Computed values

* ScGeSe (space group P4/nmm, tetragonal): r²SCAN superconducting gap Δ 0.33 meV, relative spread of the superconducting gap 110 %, London penetration length 46 nm, SC coherence length (ξ) 330 nm, renormalized Sommerfeld coefficient γ0(1 + λep) 3.5 mJ/(K² mol of formula units), electronic density of states N(EF) for both spin directions 0.32 per eV per atom
* LaTiAsO2 (space group Cmcm, orthorhombic): r²SCAN average phonon frequency of the La atoms 132 cm^-1, average phonon frequency of the Ti atoms 223 cm^-1, average phonon frequency of the As atoms 169 cm^-1, average phonon frequency of the O atoms 376 cm^-1